Calculated properties

| crystal | theory | remark | log10 of the reaction probability per collision (100 °C, high-pressure limit) | log10 of the reaction probability per collision (200 °C, high-pressure limit) | log10 of the reaction probability per collision (300 °C, high-pressure limit) | log10 of the reaction probability per collision (400 °C, high-pressure limit) |
|---|---|---|---|---|---|---|
| the gas-phase oxidative addition RhCl3 + H2 → RhH2Cl3 | transition-state theory with Eckart tunneling on ωB97M-V//ωB97X-D3(BJ) | this method missed its lab check on rates; a ground state's spin is unsure; one step's saddle wasn't found in DFT; a far lower saddle may exist; may be far slower at low pressure; another path may be far faster | -5.0 | -4.6 | -4.3 | -4.1 |
| gas-phase ligand-exchange reaction SiH₂I₂ + Al(C₂H₅)₃ → SiHI₂CH₂CH₃ + AlH(C₂H₅)₂ | transition-state theory with Eckart tunneling on ωB97M-V//ωB97X-D3(BJ) | not checked against measurements | -15.2 | -13.5 | -12.3 | -11.5 |